{"formula": "Ag8Mn7TeF48", "sg": "P1", "xc": "r²SCAN+U", "remark": "the magnetic order is undecided", "largest atomic magnetic moment [μ_B]": 2.54, "saturation magnetization [T]": 0.21, "abs(P(EF)) [%]": 100, "ferromagnetic stabilization energy relative to the lowest competing magnetic order [meV per magnetic atom]": -10}
{"formula": "CsSc9Ir8Pt4Al5Te2", "sg": "Pmmm", "xc": "r²SCAN", "shear modulus of elasticity [GPa]": 50, "elastic modulus [GPa]": 124}
{"formula": "perovskite ScVO3", "case": "gap: HSE06, wavelength: 589, thickness: 500", "xc": "r²SCAN with independent particles and HSE06's gap, where absorption reaches 1 per μm", "remark": "by direct transitions alone, 0.04 eV above the indirect gap", "threshold energy hν for an absorption coefficient of 1 per micron [eV]": 2.73}
{"formula": "Hf6Sn2C5", "sg": "R-3m", "xc": "r²SCAN+rVV10", "ρ [g/cc]": 11.79, "E_coh per atom [eV/atom]": 7.51, "electronic density of states at the Fermi level N(EF) [per eV per atom]": 0.211}
{"formula": "TaPd9In2", "sg": "P4/mmm", "case": "(1 1 3) slab", "xc": "r²SCAN", "WF [eV]": 4.74}
{"formula": "Zr4Al4C7", "sg": "P-3m1", "xc": "r²SCAN", "V/N [Å³ per atom]": 12.3}
{"formula": "KBa3Sb2BO3", "sg": "P-6m2", "case": "interstitial H", "xc": "the study of a defect (r²SCAN, against HSE06's band edges, with one trapped carrier's self-interaction removed)", "defect formation energy at mid-gap under the most favorable growth conditions [eV]": 1.34}
{"formula": "Fe3Pd", "sg": "P4/mmm", "xc": "r²SCAN", "ρ [g/cc]": 8.89, "decomposition energy ΔEd (compound minus competing phases) [meV per atom]": 7, "E_coh per atom [eV/atom]": 4.59, "electronic density of states at the Fermi level N(EF) [per eV per atom]": 0.46}